## Al(hfac)(CH3) adsorbed on Rh(211), hfac: hexafluoroacetylacetonate
rev-vdW-DF2 results
net Bader charge of the adsorbate: 0.27 e
ΔΦ_ads at an area of 1.78 nm² per adsorbate: 0.13 eV
highest adsorbate normal-mode frequency (harmonic approximation): 3098 cm⁻¹

## CH2C(CH)CH2(ads) on Ru(10-15)
rev-vdW-DF2 results
net Bader charge of the adsorbate: -0.73 e
ΔΦ_ads at an area of 1.35 nm² per adsorbate: -0.27 eV
highest adsorbate normal-mode frequency (harmonic approximation): 3058 cm⁻¹

## 1,2,4-triazole adsorbed on bare Mo(110), coverage 0.89 per nm², intact
r²SCAN+rVV10 results
net Bader charge of the adsorbate: -1.12 e
Δφ upon adsorption: -0.61 eV

## O2 adsorbed on a free monolayer of WS2, coverage 0.72 per nm², intact
r²SCAN+rVV10 results
net Bader charge of the adsorbate: -0.01 e
vacuum energy level shift on adsorption: -0.02 eV
adsorbate magnetic moment, Hirshfeld spin analysis, magnitude: 1.99 μB